Simulation summary

According to r2SCAN meta-GGA, La4Rh2Cu [Cm] has an average net Bader charge per La atom of 1.14 e, an average net Bader charge per Rh atom of -1.67 e and an average net Bader charge per Cu atom of -1.21 e. At the r2SCAN meta-GGA level, Sc3Ag4Ge2Si2 [Immm] shows a mean imaginary dielectric constant ε₂ due to interband transitions at wavelengths of 800 to 2500 nm of 19. According to r²SCAN+U, SrV(BO3)2 [P-1] has an average spin moment per V atom including induced moments of 1 Bohr magnetons. According to r2SCAN meta-GGA, Ti10VSb5 [I422] has a magnetic moment per atom of 0.00 μ_B/atom.